First-principles data

With r2SCAN+D3(BJ), we obtain for monoclinic ZrSn3S8 (C2/m) a formation enthalpy of -0.9 eV atom⁻¹.
With DFT-LDA, we obtain for the (0001) surface plane of rhombohedral Li3Ga2 (R-3m) (9.2 Å film) (remark: doubtful: it includes the strain energy of another functional's geometry) a surface energy γ of 2.1 J m-2.
With DFT-LDA, we obtain for trigonal In2AlP2As (P3m1) a calculated band gap of 0.2 eV.
With r²SCAN, we obtain for Sn on the Ga site (Sn(Ga)) (site 3 of 3) in trigonal ordered In0.25Ga0.75N (P3m1) (8.33% Sn) an a-axis lattice constant of 3.300 Å, a lattice constant c of 10.85 Å, an average distance from the dopant site to its 4 nearest neighbors of 2.092 Å and a relative variation of the volume per atom of 2.787 %.
With SevenNet-l3i5 (machine-learned potential), we obtain for a neutral C monovacancy (v(C)) (next to 3 Ti and 3 V) in trigonal Ti3VSi2C2 (P3m1) (32-atom cell, from the pure elements) an energy of formation of 2.4 eV.
Calculations on the (11-20) surface plane of wurtzite boron nitride (5.1 Å film) with HSEsol yield an IP of 7.5 eV.
Calculations on the (11-20) surface plane of rhombohedral ordered Mg0.5Zn0.5Se (R3m) (8.2 Å film) with HSE06@PBE yield a calculated direct gap Eg,dir of 3.246 eV.
Calculations on the (100) surface plane of tetragonal Sr2HfTiO6 (I4/m) (5.6 Å film) with GGA-PBEsol yield an average nearest-neighbor distance of 2.008 Å, a geometric slab thickness excluding atomic radii of 4.759 Å and a closest atom–atom distance of 1.766 Å.